DFT results

formula; space group; theory; result
Sr2ZnAs2; P3m1; PET-OMat-S (machine-learned potential); cell volume per atom 30.1 Å³/atom
cubic KLuRuH6; #216; PET-OMAD-S (machine-learned potential); lowest zone-center optical phonon frequency (negative if imaginary) 44.14 cm^-1